| Compound | Symmetry | Case | Method | Remark | Result |
|---|---|---|---|---|---|
| C | Fd3̄m, No. 227 | substitutional tungsten impurity (WC), neutral charge state, spin magnetic moment 2 μ_B | HSE06 (partly with r2SCAN force constants) + T-matrix and Boltzmann transport | the same calculation in r2SCAN missed its lab check; leaves out scattering by the defect's spin or reorientation; from a small supercell, whose images affect the defect strongly | threshold defect concentration (lowering the lattice thermal conductivity at 300 K by 10%) 1.1e+18 cm⁻³; threshold defect concentration (lowering the lattice thermal conductivity at 300 K by 50%) 1.4e+19 cm⁻³ |
| wurtzite AlN | - | vanadium substituting for aluminum, direction-averaged, defect charge +2, carrier-phonon scattering not included | HSE06 (partly with r2SCAN force constants) + T-matrix and Boltzmann transport | the same calculation in r2SCAN missed its lab check on dopants that give free carriers; the defect's scattering is probably a little low | threshold defect concentration (lowering the lattice thermal conductivity at 300 K by 10%) 1.4e+19 cm⁻³; threshold defect concentration (lowering the lattice thermal conductivity at 300 K by 50%) 2e+20 cm⁻³ |
| ZnInGaO₄ | R3m, No. 160 | arsenic substituting for indium (AsIn), charge-neutral defect, ordered configuration, averaged over crystal directions | r2SCAN + T-matrix and Boltzmann transport | this method missed its lab check; the real, disordered material conducts heat much less well | threshold defect concentration (lowering the lattice thermal conductivity at 300 K by 10%) 4.9e+19 cm⁻³ |
| 3C-SiC | F-43m | Ag on Si's site, neutral, 3 unpaired electrons | PBEsol (partly with r2SCAN force constants) + T-matrix and Boltzmann transport | the same calculation in r2SCAN missed its lab check; leaves out scattering by the defect's spin or reorientation; may not be converged in the phonon mesh; from a small supercell, whose images affect the defect strongly | threshold defect concentration (lowering the lattice thermal conductivity at 300 K by 10%) 2.1e+18 cm⁻³; threshold defect concentration (lowering the lattice thermal conductivity at 300 K by 50%) 5.2e+19 cm⁻³ |
| beta-Ga₂O₃ | - | niobium substituting for gallium (NbGa), octahedral Ga site, +2 charge state, free-carrier scattering neglected, directionally averaged | HSE06 (partly with r2SCAN force constants) + T-matrix and Boltzmann transport | the same calculation in r2SCAN missed its lab check on dopants that give free carriers; the defect's scattering is probably a little low | threshold defect concentration (lowering the lattice thermal conductivity at 300 K by 10%) 4.9e+19 cm⁻³; threshold defect concentration (lowering the lattice thermal conductivity at 300 K by 50%) 8.7e+20 cm⁻³ |
| wurtzite ZnO | P63mc | B on Zn's site, charge +1, no free-carrier scattering, averaged over directions | PBEsol (partly with r2SCAN force constants) + T-matrix and Boltzmann transport | the same calculation in r2SCAN missed its lab check on dopants that give free carriers; the defect's scattering is probably a little low | threshold defect concentration (lowering the lattice thermal conductivity at 300 K by 10%) 2.9e+19 cm⁻³; threshold defect concentration (lowering the lattice thermal conductivity at 300 K by 50%) 3.7e+20 cm⁻³ |
| zinc-blende BP | F4̄3m, No. 216 | carbon interstitial (Cᵢ), q = +1, 1 unpaired spin, without phonon-carrier scattering | r2SCAN + T-matrix and Boltzmann transport | this method missed its lab check on dopants that give free carriers; leaves out scattering by the defect's spin or reorientation | threshold defect concentration (lowering the lattice thermal conductivity at 300 K by 10%) 3.6e+18 cm⁻³; threshold defect concentration (lowering the lattice thermal conductivity at 300 K by 50%) 5.9e+19 cm⁻³ |
| zinc-blende InP | F4̄3m, No. 216 | arsenic substituting for phosphorus (AsP), charge state q = 0 | PBEsol (partly with r2SCAN force constants) + T-matrix and Boltzmann transport | the same calculation in r2SCAN missed its lab check | threshold defect concentration (lowering the lattice thermal conductivity at 300 K by 10%) 1.4e+19 cm⁻³; threshold defect concentration (lowering the lattice thermal conductivity at 300 K by 50%) 3.3e+20 cm⁻³ |
| diamond cubic Si | Fd3̄m, No. 227 | substitutional cobalt impurity (CoSi), neutral charge state with 1 unpaired electron | HSE06 (partly with r2SCAN force constants) + T-matrix and Boltzmann transport | the same calculation in r2SCAN missed its lab check; leaves out scattering by the defect's spin or reorientation; rough, as its electronic state depends on the k-points | threshold defect concentration (lowering the lattice thermal conductivity at 300 K by 10%) 8.9e+17 cm⁻³; threshold defect concentration (lowering the lattice thermal conductivity at 300 K by 50%) 2.3e+19 cm⁻³ |
| zinc-blende GaAs | F4̄3m, No. 216 | ruthenium substituting for gallium (RuGa), +1 charge state, excluding phonon scattering by free carriers | HSE06 (partly with r2SCAN force constants) + T-matrix and Boltzmann transport | the same calculation in r2SCAN missed its lab check on dopants that give free carriers; the defect's scattering is probably a little low; from a small supercell, whose images affect the defect strongly | threshold defect concentration (lowering the lattice thermal conductivity at 300 K by 10%) 4.9e+19 cm⁻³; threshold defect concentration (lowering the lattice thermal conductivity at 300 K by 50%) 8.1e+20 cm⁻³ |
| MgO | Fm3̄m, No. 225 | scandium substituting for magnesium (ScMg), +1 charge state, excluding phonon scattering by free carriers | r2SCAN + T-matrix and Boltzmann transport | this method missed its lab check on dopants that give free carriers; the defect's scattering is probably a little low | threshold defect concentration (lowering the lattice thermal conductivity at 300 K by 10%) 1e+20 cm⁻³ |
| BN | F4̄3m, No. 216 | phosphorus substituting for nitrogen (PN), charge state q = 0 | r2SCAN + T-matrix and Boltzmann transport | this method missed its lab check | threshold defect concentration (lowering the lattice thermal conductivity at 300 K by 10%) 1.1e+19 cm⁻³; threshold defect concentration (lowering the lattice thermal conductivity at 300 K by 50%) 2.3e+20 cm⁻³ |
| diamond-cubic Ge | - | substitutional lithium impurity (LiGe), defect charge -1, spin moment 2 μ_B, phonon-electron scattering not included | PBEsol (partly with r2SCAN force constants) + T-matrix and Boltzmann transport | the same calculation in r2SCAN missed its lab check on dopants that give free carriers; leaves out scattering by the defect's spin or reorientation; rough, as its electronic state depends on the k-points; the host's gap nearly or wholly closes in this functional; rough, as an atom is too loosely held to be harmonic | threshold defect concentration (lowering the lattice thermal conductivity at 300 K by 10%) 2.5e+18 cm⁻³; threshold defect concentration (lowering the lattice thermal conductivity at 300 K by 50%) 4.8e+19 cm⁻³ |
| alpha-Al₂O₃ | R3̄c, No. 167 | zinc substituting for aluminum (ZnAl), direction-averaged, defect charge -1, carrier-phonon scattering not included | HSE06 (partly with r2SCAN force constants) + T-matrix and Boltzmann transport | the same calculation in r2SCAN missed its lab check on dopants that give free carriers; the defect's scattering is probably a little low | threshold defect concentration (lowering the lattice thermal conductivity at 300 K by 10%) 4e+19 cm⁻³; threshold defect concentration (lowering the lattice thermal conductivity at 300 K by 50%) 8.2e+20 cm⁻³ |
| zinc-blende GaP | - | sodium substituting for gallium (NaGa), -2 charge state, excluding phonon scattering by free carriers | PBEsol (partly with r2SCAN force constants) + T-matrix and Boltzmann transport | the same calculation in r2SCAN missed its lab check on dopants that give free carriers; the defect's scattering is probably a little low | threshold defect concentration (lowering the lattice thermal conductivity at 300 K by 10%) 8.8e+17 cm⁻³; threshold defect concentration (lowering the lattice thermal conductivity at 300 K by 50%) 2.4e+19 cm⁻³ |